[r²SCAN + SOC] BaZn2F6 (C2/m, No. 12): valence spin splitting = 0.00 meV, valence spin splitting coefficient α = 0.00 eV Å, conduction spin splitting = 0.00 meV, conduction spin splitting coefficient α = 0.00 eV Å
[r²SCAN + SOC] Cs5Au2OI (Immm): valence spin splitting = 0.00 meV, valence spin splitting coefficient α = 0.00 eV Å, conduction spin splitting = 0.00 meV, conduction spin splitting coefficient α = 0.00 eV Å